We ran PBE+D3(BJ) on Ge2 Ni2 Pt3 Si3 in Cmmm (at 8 GPa) and found that its maximum distance from Si to its first-shell neighbors is 2.671 Å and its ΔV/V is -5.243 %.